Q: What does PBEsol+U give for TaCrSr$_2$O$_6$ (I4/m, No. 87) (remark: not the ground state)?
A: The magnetic moment per atom is 0.3 Bohr magnetons per atom.

Task: estimate the HISS result for AuCuBa$_2$O$_4$ (P4/mmm, No. 123).
Answer: magnetic moment per atom 0.0 Bohr magnetons per atom

Task: estimate the r2SCAN meta-GGA result for Mn$_3$CrHf$_2$ (R$\bar{3}$m, No. 166) ([1$\bar{1}$00] axis strained uniaxially by -1.5%) (remark: doubtful).
Answer: magnetic moment per atom 0.6 Bohr magnetons per atom

Q: What does vdW-DF-cx give for Fe$_5$Mo (C2/m, No. 12)?
A: The magnetic moment per atom is 1.7 Bohr magnetons per atom.

Q: What does DFT (PBEsol) give for LaMnFeGe2 (I-4m2) (on the lattice of LaMnFeSi2)?
A: The magnetic moment per atom is 0.5 Bohr magnetons per atom.

Task: estimate the DFT (PBEsol) result for CrWZr$_4$ (P4/mmm, No. 123).
Answer: magnetic moment per atom 0.2 Bohr magnetons per atom

Task: estimate the r2SCAN meta-GGA result for Cu$_2$NiRh (Fm$\bar{3}$m, No. 225).
Answer: magnetic moment per atom 0.4 Bohr magnetons per atom

Task: estimate the v2-sregTM result for ReVZr$_2$ (R$\bar{3}$m, No. 166).
Answer: magnetic moment per atom 0.0 Bohr magnetons per atom

Q: What does WC give for AlRuBa$_2$O$_6$ (Fm$\bar{3}$m, No. 225) (remark: not the ground state)?
A: The magnetic moment per atom is 0.3 Bohr magnetons per atom.

Q: What does DFT-LDA give for Al$_3$Ni$_2$Mn (P4/mmm, No. 123)?
A: The magnetic moment per atom is 0.3 Bohr magnetons per atom.

Q: What does HSE06 hybrid DFT give for Sr2LaFeRu2O9 (P-3m1)?
A: The magnetic moment per atom is 0.6 Bohr magnetons per atom.

Task: estimate the SOGGA result for CuAgCoBr4 (I-4).
Answer: magnetic moment per atom 0.4 Bohr magnetons per atom

Q: What does PBEsol+SOC give for AuNi$_2$Pt$_3$ (P4/mmm, No. 123) (at 2.5 gigapascals)?
A: The magnetic moment per atom is 0.3 Bohr magnetons per atom.

Q: What does HSE06 hybrid DFT give for MnCuYGe$_2$ (I$\bar{4}$m2, No. 119)?
A: The magnetic moment per atom is 0.8 Bohr magnetons per atom.

Q: What does DFT (PBEsol) give for Al$_2$TiInSb$_4$ (I$\bar{4}$, No. 82)?
A: The magnetic moment per atom is 0.1 Bohr magnetons per atom.

Q: What does AM05 give for TaNiO$_4$ (F222, No. 22) (in the FeTaO$_4$ lattice)?
A: The magnetic moment per atom is 0.0 Bohr magnetons per atom.

Q: What does HSE06 hybrid DFT give for NiMn$_2$CoFe$_2$ (P4mm, No. 99) (in the Fe$_2$CoPt$_2$Ni lattice)?
A: The magnetic moment per atom is 2.8 Bohr magnetons per atom.

Task: estimate the DFT (PBEsol) result for EuRuIrGe2 (F222).
Answer: magnetic moment per atom 1.4 Bohr magnetons per atom

Q: What does HSEsol give for SnVS$_2$Se$_2$ (P$\bar{3}$m1, No. 164) (+2% biaxial strain parallel to (0001))?
A: The magnetic moment per atom is 0.2 Bohr magnetons per atom.

Task: estimate the HSE06 hybrid DFT result for ZrNiF$_6$ (Fm$\bar{3}$m, No. 225) ((001) in-plane biaxial strain of +1.5%, no out-of-plane cell relaxation).
Answer: magnetic moment per atom 0.2 Bohr magnetons per atom

Task: estimate the HSE06 hybrid DFT result for Cu2SiO4 (I-42d).
Answer: magnetic moment per atom 0.3 Bohr magnetons per atom

Task: estimate the r2SCAN meta-GGA result for LaNiO2 (P4/mmm) (-2% biaxial strain in the (100) plane).
Answer: magnetic moment per atom 0.2 Bohr magnetons per atom

Q: What does DFT-LDA give for triclinic Hg2MnZnS2Se2 (P1, No. 1)?
A: The magnetic moment per atom is 0.0 Bohr magnetons per atom.

Q: What does r2SCAN meta-GGA give for SnCo$_4$Mn$_3$ (I4/mmm, No. 139)?
A: The magnetic moment per atom is 1.6 Bohr magnetons per atom.

Q: What does PBEsol+U give for SmKTe$_2$ (R$\bar{3}$m, No. 166)?
A: The magnetic moment per atom is 1.4 Bohr magnetons per atom.

Task: estimate the DFT (PBEsol) result for AlRu$_3$ (Fm$\bar{3}$m, No. 225).
Answer: magnetic moment per atom 0.3 Bohr magnetons per atom

Task: estimate the DFT-LDA result for CoNiS$_2$ (P$\bar{4}$m2, No. 115) (remark: not the ground state).
Answer: magnetic moment per atom 0.2 Bohr magnetons per atom

Q: What does LDA+U give for CoMoEuP$_2$ (I$\bar{4}$m2, No. 119) (in the EuFeCoP$_2$ lattice)?
A: The magnetic moment per atom is 1.4 Bohr magnetons per atom.

Task: estimate the AM05 result for Zn5NiO6 (C2/m) (+1.5% shear strain between [100] and [010]).
Answer: magnetic moment per atom 0.2 Bohr magnetons per atom

Task: estimate the r2SCAN meta-GGA result for stannite-type MnCu$_2$GeSe$_4$.
Answer: magnetic moment per atom 0.6 Bohr magnetons per atom

Task: estimate the DFT-LDA result for VHf$_2$Ti (F$\bar{4}$3m, No. 216).
Answer: magnetic moment per atom 0.3 Bohr magnetons per atom

Task: estimate the DFT (PBEsol) result for CoPd$_5$ (P4/mmm, No. 123) (remark: not the ground state).
Answer: magnetic moment per atom 0.0 Bohr magnetons per atom